{"compound": "Pb3Sn", "space_group": "P-4m2", "method": "r2SCAN+rVV10, from the optical spectrum", "intraband plasma energy ħω_p [eV]": 3.05}
{"compound": "Ca₂LaRuO₆", "space_group": "P2₁", "system": "temperature: 300", "method": "Boltzmann equation in the hybrid HSE06", "average frequency-normalised phonon broadening at room temperature at the HSE06 level [%]": 3.3, "off-diagonal share of the lattice thermal conductivity at room temperature in an HSE06 BTE calculation [%]": 23.03}
{"compound": "Ag₃GeO₄", "space_group": "P-1", "method": "DFT-r2SCAN", "density [g/cm3]": 6.29, "signed distance to the hull of all other phases (positive above) [meV per atom]": 59, "cohesive energy of the solid [eV/atom]": 3.71}
{"compound": "RhTe2", "space_group": "Pa-3", "method": "r2SCAN+rVV10", "heat of formation [eV/atom]": -0.45}